Q: What does optB88-vdW give for a vanadium-for-Mo substitution in beta-MoB$_{2}$ (1 in every 8 substituted)?
A: The density of electronic states g(E) within roughly 0.4 eV on either side of the Fermi level is 0.320 states/eV per atom.

Task: estimate the GAM result for a Ta-for-Hf substitution in HfZr$_{4}$N$_{4}$ (space group I4/m, #87) (1 in every 4 substituted).
Answer: density of electronic states g(E) within roughly 0.4 eV on either side of the Fermi level 0.390 states/eV per atom

Task: estimate the r2SCAN meta-GGA result for a neutral Au vacancy in PtAu$_{4}$ (space group I4/m, #87) (30 atoms/cell).
Answer: density of electronic states g(E) within roughly 0.4 eV on either side of the Fermi level 0.347 states/eV per atom

Task: estimate the r2SCAN meta-GGA result for a neutral Ir interstitial in Ca3Ir2Si4 (space group C2/m) (27-atom cell).
Answer: density of electronic states g(E) within roughly 0.4 eV on either side of the Fermi level 0.348 states/eV per atom

Task: estimate the r2SCAN meta-GGA result for a Si-for-Ga substitution in In$_{2}$GaTe$_{3}$ (space group P$\bar{3}$m1, #164) (1 in every 4 substituted).
Answer: density of electronic states g(E) within roughly 0.4 eV on either side of the Fermi level 0.420 states/eV per atom

Q: What does DFT (PBEsol) give for TaSi (space group Pnma)?
A: The density of electronic states g(E) within roughly 0.4 eV on either side of the Fermi level is 0.532 states/eV per atom.

Task: estimate the HSE06 hybrid DFT result for a neutral Sn vacancy in TiAu$_{2}$Sn (space group P4/mmm, #123) (32 atoms/cell).
Answer: density of electronic states g(E) within roughly 0.4 eV on either side of the Fermi level 0.610 states/eV per atom

Q: What does r²SCAN+SOC give for Y substituting for La in LaPtBN (space group P4/nmm) (1 in 8)?
A: The density of electronic states g(E) within roughly 0.4 eV on either side of the Fermi level is 0.272 states/eV per atom.

Task: estimate the WC result for an In-for-Al substitution in γ′-Ni$_{3}$Al (space group Pm$\bar{3}$m, #221) (25% In substitution).
Answer: density of electronic states g(E) within roughly 0.4 eV on either side of the Fermi level 1.009 states/eV per atom, spin polarization near the Fermi level -28.48 %, net spin magnetisation per cell 2.833 μB and max. atomic spin moment m$_{s}$ 0.245 μB

Q: What does r2SCAN meta-GGA give for BaNiCu$_{2}$ (space group R$\bar{3}$m, #166)?
A: The density of electronic states g(E) within roughly 0.4 eV on either side of the Fermi level is 0.597 states/eV per atom.

Task: estimate the r2SCAN meta-GGA result for a neutral Sr vacancy (site 1 of 2) in Sr$_{8}$Sb$_{5}$Te (space group I$\bar{4}$, #82) (28 atoms/cell).
Answer: density of electronic states g(E) within roughly 0.4 eV on either side of the Fermi level 0.650 states/eV per atom

Task: estimate the DFT (PBEsol) result for ScAg$_{2}$Sb (space group P4/mmm, #123).
Answer: density of electronic states g(E) within roughly 0.4 eV on either side of the Fermi level 0.344 states/eV per atom

Q: What does DFT (PBEsol) give for a neutral Co-on-Pt antisite in PdPtCo2Ge2 (space group P4mm) (24-atom cell)?
A: The density of electronic states g(E) within roughly 0.4 eV on either side of the Fermi level is 0.992 states/eV per atom, the spin polarization near the Fermi level is -47.60 %, the net spin magnetisation per cell is 5.493 μB and the max. atomic spin moment m$_{s}$ is 1.263 μB.

Q: What does r²SCAN+D3(BJ) give for TiSTe (space group P2/m)?
A: The density of electronic states g(E) within roughly 0.4 eV on either side of the Fermi level is 0.357 states/eV per atom.

Task: estimate the r2SCAN meta-GGA result for Fe$_{5}$GaP (space group P4/mmm, #123).
Answer: density of electronic states g(E) within roughly 0.4 eV on either side of the Fermi level 0.558 states/eV per atom, spin polarization near the Fermi level -15.72 % and max. atomic spin moment m$_{s}$ 2.632 μB

Q: What does DFT-LDA give for a Zn-for-Cu substitution in Cu$_{2}$Al$_{3}$ (space group P$\bar{3}$m1, #164) (1 in every 12 substituted)?
A: The density of electronic states g(E) within roughly 0.4 eV on either side of the Fermi level is 0.294 states/eV per atom.

Q: What does rev-vdW-DF2 give for a neutral As vacancy (next to 2 As and 1 Pd) in Ca$_{3}$Pd$_{2}$As$_{4}$ (space group C2/m, #12) (36 atoms/cell)?
A: The density of electronic states g(E) within roughly 0.4 eV on either side of the Fermi level is 0.344 states/eV per atom.

Task: estimate the DFT (PBEsol) result for an Ag-for-Pd substitution (12-fold site) in Pd$_{2}$Ni (space group C2/m, #12) (1 in every 24 substituted).
Answer: density of electronic states g(E) within roughly 0.4 eV on either side of the Fermi level 1.520 states/eV per atom, spin polarization near the Fermi level -46.40 %, net spin magnetisation per cell 16.05 μB and max. atomic spin moment m$_{s}$ 0.877 μB

Task: estimate the r²SCAN+rVV10 result for C substituting for O (next to 1 Cu) in Sr2CuO3 (space group Immm) (1 in 15).
Answer: density of electronic states g(E) within roughly 0.4 eV on either side of the Fermi level 0.247 states/eV per atom

Q: What does r2SCAN meta-GGA give for YbBi$_{2}$O$_{4}$I (space group P4/mmm, #123) (remark: doubtful: two programs disagree under PBEsol)?
A: The density of electronic states g(E) within roughly 0.4 eV on either side of the Fermi level is 1.435 states/eV per atom.

Task: estimate the r2SCAN meta-GGA result for Ti substituting for V (site 3 of 3) in HfV3In2C2 (space group P3m1) (1 in 12).
Answer: density of electronic states g(E) within roughly 0.4 eV on either side of the Fermi level 0.586 states/eV per atom

Q: What does r2SCAN meta-GGA give for Pd3AgCu2 (space group P-3m1)?
A: The density of electronic states g(E) within roughly 0.4 eV on either side of the Fermi level is 0.483 states/eV per atom.

Task: estimate the HSE06 hybrid DFT result for V substituting for Zr in ZrTaO4 (space group P-1) (1 in 6).
Answer: density of electronic states g(E) within roughly 0.4 eV on either side of the Fermi level 0.174 states/eV per atom and max. atomic spin moment m$_{s}$ 2.329 μB

Q: What does HSE06+D3(BJ) give for an As-for-S substitution (site 2 of 5) in NbW$_{2}$S$_{5}$Te (space group Cm, #8) (6.67% As substitution)?
A: The density of electronic states g(E) within roughly 0.4 eV on either side of the Fermi level is 0.301 states/eV per atom.